DFT results

N DB with two Si back bonds near the Si₂N₂O/(001) Si interface, 3.2 Å into the amorphous Si2N2O from interface 2, total charge 0, reaction: N• + H2 → N-H + H; HSE06 (remark: one path at one site in one model; only one step of a longer route, starting from an intermediate; not checked against measurements); energy of the transition state relative to the neutral dangling bond alone and H2 in the gas: 0.56 eV; energy of the final state relative to the neutral dangling bond alone and H2 in the gas: -0.36 eV